HSE03 gives Sc2Bi2TeSe [P4mm] (+2% biaxial strain in the (100) plane, other dimensions held) an energy relative to the unstrained structure of 8.575 meV/atom and a mean in-plane stress (negative in compression) of 2.470 GPa. optB88-vdW predicts that Au1 Pt2 Sr6 [P-31m] (biaxial ε_∥ = -1.2%, (0001) plane) has an energy relative to the unstrained structure of 1.380 meV/atom and a mean in-plane stress (negative in compression) of -0.522 GPa. PET-OMat-S (machine-learned potential) gives VSn4 [I-42m] (+2% uniaxial strain along [100]) an energy relative to the unstrained structure of -2.138 meV/atom and a uniaxial stress (tension positive) of -0.087 GPa. r²SCAN gives scheelite-type barium tungsten oxide [I4_1/a] (biaxial ε_∥ = +1%, (100) plane) an energy relative to the unstrained structure of 0.617 meV/atom and a mean in-plane stress (negative in compression) of 0.750 GPa. r²SCAN predicts that Cu6 Ge1 Sc2 [C2/m] (+1.5% strain applied along the [100] axis) (remark: doubtful) has an energy relative to the unstrained structure of 1.481 meV/atom. GGA-PBEsol predicts that Ag15P4S16Cl3 [I-43d] (+3% biaxial strain in the (110) plane) (remark: doubtful: the cells may differ in a second way, such as a distortion that only some of them made, so their differences needn't come from the stated change) has an energy relative to the unstrained structure of 3.201 meV/atom and a mean in-plane stress (negative in compression) of 1.633 GPa. PET-OMAD-S (machine-learned potential) predicts that alpha-molybdenum diboride [P6/mmm] (-1% strain applied along the [1-100] axis) has an energy relative to the unstrained structure of 1.310 meV/atom and a uniaxial stress (tension positive) of -4.762 GPa. r2SCAN+D3(BJ) predicts that ZrSe3 [P21/m] (-0.8% uniaxial strain along [001]) has an energy relative to the unstrained structure of 0.247 meV/atom and a uniaxial stress (tension positive) of -0.363 GPa. SOGGA11 gives As4 Ga3 In4 Sb3 [R3m] (biaxial ε_∥ = -2%, (0001) plane) an energy relative to the unstrained structure of 8.173 meV/atom and a mean in-plane stress (negative in compression) of -2.170 GPa. PET-OMAD-S (machine-learned potential) predicts that a nanosheet of Se8 Sn3 Ti1 (uniaxial strain of -0.75% in the sheet plane, transverse to the shortest primitive vector) has an energy relative to the unstrained structure of 0.367 meV/atom and an in-plane uniaxial stress (+ tensile, − compressive) of -0.391 N/m. PET-MAD-S 1.6+D3(BJ) (machine-learned potential) gives chalcopyrite CuBSe2 [I-42d] (biaxial ε_∥ = -1.5%, (001) plane) an energy relative to the unstrained structure of 3.327 meV/atom and a mean in-plane stress (negative in compression) of -2.178 GPa. r2SCAN+D3(BJ) predicts that Mo3 Nb1 Se6 Te2 [P3m1] (biaxial ε_∥ = -1.6%, (0001) plane) has an energy relative to the unstrained structure of 7.478 meV/atom and a mean in-plane stress (negative in compression) of -3.358 GPa. N12 predicts that α-magnesium pyrovanadate (-3% strain along [010], no Poisson relaxation) has an energy relative to the unstrained structure of 6.570 meV/atom and a uniaxial stress (tension positive) of -5.590 GPa. GGA-PBEsol gives Ga1 In4 N5 [I-4] (+2.4% (001) biaxial strain, out-of-plane dimension fixed) an energy relative to the unstrained structure of 15.34 meV/atom and a mean in-plane stress (negative in compression) of 6.680 GPa. HSE gives Os1 Rh8 Ru1 [P2/m] (-3% (100) biaxial strain, out-of-plane dimension fixed) an energy relative to the unstrained structure of 64.67 meV/atom and a mean in-plane stress (negative in compression) of -28.08 GPa. SevenNet-l3i5 (machine-learned potential) gives Al9 Ni1 Ru2 Ta4 [P4mm] (biaxial ε_∥ = -3%, (001) plane) an energy relative to the unstrained structure of 14.28 meV/atom and a mean in-plane stress (negative in compression) of -5.172 GPa.